| Compound | Case | Functional | Remark | Result |
|---|---|---|---|---|
| monoclinic HfO2(010) sandwiched between W(110) electrodes with 5.6 additional O atoms/nm² | O atom (bonded to 2 Hf at 2.02 to 2.05 Å and 1 W at 2.05 Å; 1.9 Å into the monoclinic HfO2(010) from the electrode's outer plane) in a stack | LAK ΔSCF on r²SCAN geometries | atoms' shifts narrowly missed their lab check; one small model of the interface; the oxide's binding energies are probably too high | core-level O 1s binding energy (from the Fermi level, calibrated to one measured line) 530.71 eV |
| bare, unpassivated (0001) surface of the α polymorph of Al2O3 | surface O atom (bonded to 2 Al, and to Ta of the adsorbate; 0.3 Å above the adsorbate-free surface's top heavy atom) beside reacted Ta(NMe2)5 (split into C8H24N4Ta (on Al and O) and C2H6N (on Al)), θ = 0.73 nm⁻² | PBEsol ΔSCF on r²SCAN+rVV10 geometries | its lab check passed, but had no case like this; other products may be lower | core-level O 1s binding energy (from the vacuum level of the adsorbate-free surface, calibrated to one measured line) 535.91 eV; core-level O 1s binding-energy shift (relative to the substrate's own line) 0.45 eV |
| hydroxylated monoclinic HfO2 (-111) facet with 2.3 terminal OH and 2.3 μ-OH groups per nm² | surface O atom (bonded to H and 2 Hf, and to Hf of the adsorbate; donating an H bond to O; 0.5 Å below the adsorbate-free surface's top heavy atom) beside intact adsorbed Hf(MeCp)2Me(OMe), θ = 0.76 nm⁻² | PBEsol ΔSCF on r²SCAN+rVV10 geometries | its lab check passed, but had no case like this | core-level O 1s binding energy (from the vacuum level of the adsorbate-free surface, calibrated to one measured line) 536.15 eV; core-level O 1s binding-energy shift (relative to the substrate's own line) 0.81 eV |
| SiO2(101) (α-cristobalite, single SiOH: 4.9 nm⁻²) | O atom (in a molecule with no bond to the surface; bonded to P; accepting 2 H bonds from O) of intact adsorbed BuPO3H2, θ = 0.61 nm⁻² | PBEsol ΔSCF on r²SCAN+rVV10 geometries | its lab check passed, but had no case like this | core-level O 1s binding energy (from the vacuum level of the adsorbate-free surface, calibrated to one measured line) 536.97 eV; core-level O 1s binding-energy shift (relative to the substrate's own line) -0.97 eV |
| amorphous InGaZnO4 with 6.9 OH per nm² | surface O atom (bonded to H and Ga, and to In of the adsorbate; donating an H bond to O; 1.7 Å below the adsorbate-free surface's top heavy atom) beside the adsorbed product of the step O-In(NMe2)2* + H2O → O-In(NMe2)(OH)* + HNMe2 (earlier: In(NMe2)3 monomer binds at O-H and loses NMe2 as HNMe2), coverage 0.86 per nm² | HSE06 ΔSCF on r²SCAN+rVV10 geometries | its lab check passed, but had no case like this; one small patch, and a learned potential made the glass; the surface is metastable, as it has a lower form; the product may have lower forms | core-level O 1s binding energy (from the vacuum level of the adsorbate-free surface, calibrated to one measured line) 535.80 eV; core-level O 1s binding-energy shift (relative to the substrate's own line) 1.26 eV |
| gaseous hexafluoroacetylacetone (enol) (Hhfac) | O atom (bonded to H and C; donating an H bond to O), isolated molecule | r²SCAN ΔSCF on r²SCAN+rVV10 geometries | - | core-level O 1s binding energy (from the vacuum level, calibrated to one measured line) 540.43 eV; core-level O 1s binding-energy shift (relative to O bonded to 2 H in gaseous H2O) 0.53 eV; initial-state part of the O 1s shift (relative to O bonded to 2 H in gaseous H2O) 2.29 eV; final-state (screening) part of the O 1s shift (relative to O bonded to 2 H in gaseous H2O) -1.76 eV |
| Cl–Si(100)(2×1) with one Si–Cl bond per dimer atom | O atom (in C3H6O2; bonded to C, and to Si of the surface) of reacted EtCOOH (inserted into a surface Si-Si bond), θ = 0.85 nm⁻² | PBEsol ΔSCF on r²SCAN+rVV10 geometries | other products may be lower | core-level O 1s binding energy (from the vacuum level of the adsorbate-free surface, calibrated to one measured line) 537.22 eV |
| bare β-Si3N4(0001) | O atom (in O2; bonded to O, and to Si of the surface) of reacted O3 (split into O (on Si) and O2 (on N and Si)), coverage 0.67 per nm² | PBEsol ΔSCF on r²SCAN+rVV10 geometries | its lab check passed, but had no case like this; the surface is metastable, as it has a lower form; other products may be lower; less sure, as electrons probably drifted into a level that the hole pulls down | core-level O 1s binding energy (from the vacuum level of the adsorbate-free surface, calibrated to one measured line) 536.59 eV |
| clean RuAl(110) | O atom (bonded to C, and to 2 Al and Ru of the surface) of intact adsorbed acetone, θ = 1.00 nm⁻² | PBEsol ΔSCF on r²SCAN+rVV10 geometries | its lab check passed, but had no case like this | core-level O 1s binding energy (from the Fermi level, calibrated to one measured line) 531.94 eV |
| monoclinic HfO2(001) between TaN(001) electrodes | mean line of the regular O atoms 3 to 5.5 Å from the metal in the monoclinic HfO2(001) in a stack | PBEsol ΔSCF on r²SCAN geometries | one small model of the interface; the stack has a lower, rebuilt form; the oxide's binding energies are probably too high | core-level O 1s binding energy (from the Fermi level, calibrated to one measured line) 531.68 eV |
| OH-terminated anatase TiO2(001) (4.7 terminal OH nm⁻²) | O atom (in C2F3O2; bonded to C, and to Ti of the surface) of the adsorbed product of the step OH* + CF3COOH → O2CCF3* + H2O, θ = 0.78 nm⁻² | HSE06 ΔSCF on r²SCAN+rVV10 geometries | its lab check passed, but had no case like this; the real surface's full reconstruction is left out; the product may have lower forms | core-level O 1s binding energy (from the vacuum level of the adsorbate-free surface, calibrated to one measured line) 537.78 eV; core-level O 1s binding-energy shift (relative to the substrate's own line) 2.02 eV |
| Ru(0001)-(2×2) with 0.25 ML of O in hcp sites | O atom (bonded to C; one of 3 alike) of intact adsorbed W(CO)6, θ = 0.99 nm⁻² | r²SCAN ΔSCF on r²SCAN+rVV10 geometries | its lab check passed, but had no case like this; at best metastable, as a reacted form is lower | core-level O 1s binding energy (from the Fermi level, calibrated to one measured line) 532.89 eV |
| hydroxylated (-111) surface of monoclinic ZrO2 with 4.5 bridging OH groups per nm² | O atom (in HO2; bonded to H and O, and to Zr of the surface; donating an H bond to O) of reacted H2O2 (split into HO2 (on Zr) and H (on O)), θ = 0.75 nm⁻² | PBEsol ΔSCF on r²SCAN+rVV10 geometries | its lab check passed, but had no case like this; other products may be lower; less sure, as electrons probably drifted into a level that the hole pulls down | core-level O 1s binding energy (from the vacuum level of the adsorbate-free surface, calibrated to one measured line) 538.02 eV; core-level O 1s binding-energy shift (relative to the substrate's own line) 3.19 eV |
| O-covered Ir(111) (0.25 ML, fcc sites, 2×2) | surface O atom (bonded to 3 Ir, and to Ga of the adsorbate; level with the adsorbate-free surface's top heavy atom) beside intact adsorbed GaEt3, θ = 0.98 nm⁻² | PBEsol ΔSCF on r²SCAN+rVV10 geometries | its lab check passed, but had no case like this; at best metastable, as a reacted form is lower | core-level O 1s binding energy (from the Fermi level, calibrated to one measured line) 530.86 eV |